{"formula": "monoclinic Ge3Si3N8", "sg": "Pm", "case": "neutral germanium vacancy defect (VGe) (site 1 of 3), 28-atom cell", "xc": "DFT-LDA", "mean outward shift of the defect site's first shell of neighbours [Å]": -0.054, "largest shift of a host atom [Å]": 0.169}
{"formula": "trigonal niobium vanadium titanium nitride (Nb2VTiN4)", "sg": "P-3m1", "case": "neutral niobium-on-vanadium antisite defect (Nb_V), 32-atom cell", "xc": "GGA-PBEsol", "mean outward shift of the defect site's first shell of neighbours [Å]": 0.056, "largest shift of a host atom [Å]": 0.060}
{"formula": "YScInN3", "sg": "P3m1", "case": "neutral Sc-on-In antisite, 24-atom cell", "xc": "DFT-LDA", "mean outward shift of the defect site's first shell of neighbours [Å]": -0.046, "largest shift of a host atom [Å]": 0.057}
{"formula": "CsVBr3", "sg": "P63/mmc", "case": "neutral Br vacancy, 30-atom cell", "xc": "r²SCAN", "remark": "not the ground state", "mean outward shift of the defect site's first shell of neighbours [Å]": -0.016, "largest shift of a host atom [Å]": 0.113}
{"formula": "trigonal hafnium zirconium selenide (Hf2ZrSe6)", "sg": "P-3m1", "case": "neutral zirconium-on-hafnium antisite defect (ZrHf), 36-atom cell", "xc": "PBE+D3(BJ)", "mean outward shift of the defect site's first shell of neighbours [Å]": 0.017, "largest shift of a host atom [Å]": 0.018}
{"formula": "PdHf2", "sg": "Fm-3m", "case": "neutral Pd vacancy, 24-atom cell", "xc": "r²SCAN", "mean outward shift of the defect site's first shell of neighbours [Å]": -0.107, "largest shift of a host atom [Å]": 0.107}
{"formula": "monoclinic SnGe2N4", "sg": "P2_1/m", "case": "neutral germanium vacancy defect (VGe) (site 1 of 2), 28-atom cell", "xc": "r²SCAN", "mean outward shift of the defect site's first shell of neighbours [Å]": 0.072, "largest shift of a host atom [Å]": 0.455}
{"formula": "alpha-ThSi2-type strontium disilicide", "case": "neutral strontium vacancy defect (VSr), 30-atom cell", "xc": "GGA-PBE", "mean outward shift of the defect site's first shell of neighbours [Å]": -0.040, "largest shift of a host atom [Å]": 0.098}
{"formula": "Nb2VN3", "sg": "P-6m2", "case": "neutral N vacancy (next to 3 Nb and 3 V), 24-atom cell", "xc": "GGA-PBE", "mean outward shift of the defect site's first shell of neighbours [Å]": 0.029, "largest shift of a host atom [Å]": 0.075}
{"formula": "SnSiO4", "sg": "I41/amd", "case": "neutral Si vacancy, 36-atom cell", "xc": "GGA-PBE", "mean outward shift of the defect site's first shell of neighbours [Å]": 0.034, "largest shift of a host atom [Å]": 0.093}
{"formula": "Sn3GeO8", "sg": "P2/m", "case": "neutral Ge-on-Sn antisite (site 2 of 2), 24-atom cell", "xc": "GGA-PBEsol", "mean outward shift of the defect site's first shell of neighbours [Å]": -0.107, "largest shift of a host atom [Å]": 0.122}
{"formula": "trigonal indium gallium aluminum phosphide (InGa4AlP6)", "sg": "P3m1", "case": "neutral gallium vacancy defect (VGa) (site 1 of 4), 36-atom cell", "xc": "GGA-PBE", "mean outward shift of the defect site's first shell of neighbours [Å]": -0.159, "largest shift of a host atom [Å]": 0.464}
{"formula": "Li4PbSe2I2", "sg": "P4/mmm", "case": "neutral Pb-on-I antisite (4-fold site), 36-atom cell", "xc": "GGA-PBE", "mean outward shift of the defect site's first shell of neighbours [Å]": -0.077, "largest shift of a host atom [Å]": 0.151}
{"formula": "orthorhombic yttrium indium nitride (Y2InN3)", "sg": "Immm", "case": "neutral yttrium vacancy defect (VY), 30-atom cell", "xc": "GGA-PBE", "mean outward shift of the defect site's first shell of neighbours [Å]": 0.189, "largest shift of a host atom [Å]": 0.223}
{"formula": "LaLuTa2O8", "sg": "C2", "case": "neutral La-on-Ta antisite (site 1 of 2), 24-atom cell", "xc": "GGA-PBEsol", "mean outward shift of the defect site's first shell of neighbours [Å]": 0.382, "largest shift of a host atom [Å]": 0.533}
{"formula": "tetragonal Al4P3As", "sg": "P-4m2", "case": "neutral arsenic vacancy defect (VAs), under +1.5% of biaxial strain in the (001) plane, 32-atom cell", "xc": "GGA-PBE", "mean outward shift of the defect site's first shell of neighbours [Å]": -0.182, "largest shift of a host atom [Å]": 0.187}
{"formula": "orthorhombic yttrium scandium indium nitride (YSc3In2N6)", "sg": "Pmm2", "case": "neutral scandium vacancy defect (VSc) (site 1 of 3), 24-atom cell", "xc": "GGA-PBE", "mean outward shift of the defect site's first shell of neighbours [Å]": 0.206, "largest shift of a host atom [Å]": 0.255}
{"formula": "spinel manganese chromite", "case": "neutral chromium-on-manganese antisite defect (CrMn), 28-atom cell", "xc": "GGA-PBE", "mean outward shift of the defect site's first shell of neighbours [Å]": -0.017, "largest shift of a host atom [Å]": 0.017}
{"formula": "rhombohedral GaBP2", "sg": "R3m", "case": "neutral gallium-on-phosphorus antisite defect (GaP) (next to 3 B and 1 Ga), under +1.6% of biaxial strain in the (0001) plane ({111} on the underlying cubic axes), 28-atom cell", "xc": "GGA-PBE", "mean outward shift of the defect site's first shell of neighbours [Å]": 0.114, "largest shift of a host atom [Å]": 0.158}
{"formula": "tetragonal Ta-Zr-Cu compound TaZrCu", "sg": "I4mm", "case": "neutral zirconium vacancy defect (VZr), 27-atom cell", "xc": "GGA-PBEsol", "mean outward shift of the defect site's first shell of neighbours [Å]": -0.061, "largest shift of a host atom [Å]": 0.212}
{"formula": "monoclinic Cd2Hg3Se2Te3", "sg": "Cm", "case": "neutral mercury vacancy defect (VHg) (site 3 of 3), 30-atom cell", "xc": "GGA-PBE", "mean outward shift of the defect site's first shell of neighbours [Å]": -0.276, "largest shift of a host atom [Å]": 0.310}
{"formula": "rhombohedral zinc gallium aluminum oxide (Zn2GaAl3O8)", "sg": "R-3m", "case": "neutral zinc vacancy defect (VZn), 28-atom cell", "xc": "GGA-PBE", "mean outward shift of the defect site's first shell of neighbours [Å]": 0.092, "largest shift of a host atom [Å]": 0.111}
{"formula": "cubic molybdenum indium arsenide (Mo6InAs)", "sg": "Pm-3", "case": "neutral arsenic vacancy defect (VAs), 32-atom cell", "xc": "GGA-PBE", "mean outward shift of the defect site's first shell of neighbours [Å]": -0.063, "largest shift of a host atom [Å]": 0.068}
{"formula": "hexagonal titanium germanide (Ti5Ge3)", "sg": "P6_3/mcm", "case": "neutral titanium vacancy defect (VTi) (8-fold site), 32-atom cell", "xc": "GGA-PBEsol", "mean outward shift of the defect site's first shell of neighbours [Å]": -0.064, "largest shift of a host atom [Å]": 0.094}
{"formula": "cristobalite-type boron arsenate", "case": "neutral boron-on-arsenic antisite defect (BAs), 30-atom cell", "xc": "r²SCAN", "mean outward shift of the defect site's first shell of neighbours [Å]": -0.258, "largest shift of a host atom [Å]": 0.321}
{"formula": "Al4Se3S", "sg": "P3m1", "case": "neutral S vacancy, 32-atom cell", "xc": "PBE+D3(BJ)", "mean outward shift of the defect site's first shell of neighbours [Å]": -0.178, "largest shift of a host atom [Å]": 0.179}
{"formula": "rhombohedral magnesium tin arsenide (Mg2Sn2As3)", "sg": "R3m", "case": "neutral tin vacancy defect (VSn) (3-fold site), 28-atom cell", "xc": "GGA-PBE", "mean outward shift of the defect site's first shell of neighbours [Å]": -0.220, "largest shift of a host atom [Å]": 1.398}
{"formula": "defect chalcopyrite CdAl2Te4", "case": "neutral aluminum vacancy defect (VAl) (site 1 of 2), 35-atom cell", "xc": "GGA-PBE", "mean outward shift of the defect site's first shell of neighbours [Å]": -0.496, "largest shift of a host atom [Å]": 0.919}
{"formula": "monoclinic scandium gallium aluminum nitride (ScGa4Al3N8)", "sg": "Pm", "case": "neutral nitrogen vacancy defect (VN) (site 1 of 8), 32-atom cell", "xc": "r²SCAN", "mean outward shift of the defect site's first shell of neighbours [Å]": -0.108, "largest shift of a host atom [Å]": 0.133}
{"formula": "β-MoB", "sg": "Cmcm", "case": "neutral Mo vacancy, 28-atom cell", "xc": "GGA-PBEsol", "mean outward shift of the defect site's first shell of neighbours [Å]": -0.057, "largest shift of a host atom [Å]": 0.081}
{"formula": "InGa2AlO6", "sg": "R3", "case": "neutral Al-on-In antisite, 40-atom cell", "xc": "GGA-PBE", "mean outward shift of the defect site's first shell of neighbours [Å]": -0.177, "largest shift of a host atom [Å]": 0.252}
{"formula": "monoclinic indium aluminum phosphide (In4AlP5)", "sg": "Cm", "case": "neutral indium vacancy defect (VIn) (site 4 of 4), 30-atom cell", "xc": "GGA-PBEsol", "mean outward shift of the defect site's first shell of neighbours [Å]": -0.288, "largest shift of a host atom [Å]": 0.367}